Task: estimate the rev-vdW-DF2 result for the band of the Ge-Cl stretch of Cl bonded to Ge (one mode per cell) at the reacting site after the step SiHCl3(g) → SiHCl2* + Cl* (at two bonded surface atoms (bare Ge and bare Ge)) on Si(110) surface with all other sites capped by H (1.3 nm² per periodic cell) (remark: the product may have lower forms).
Answer: harmonic wavenumber 349 cm-1

Q: What does RPBE//rev-vdW-DF2 give for the reaction Ru(PhEt)(chd)* + O* → Ru(cyclo[CH2CHCHCHCHCH])(PhEt)* + OH* on Ru(10-15) precovered with 5.9 O per nm² (1.69 nm² cell, PhEt: ethylbenzene, chd: 1,3-cyclohexadiene) (remark: the barrier may be far too high, as the path may not begin at the reactant's lowest pose; the layer rearranges into a higher form than its reference, and a lower one may exist; the search may have missed a lower arrangement of the layer; a lower path, on which other bonds change too, may exist; the clean surface was searched harder than the layer; only an estimate, as no saddle converged; the clean surface's cell may differ in width)?
A: The energy of the transition state less that on the clean surface, both relative to the gas is 2.96 eV.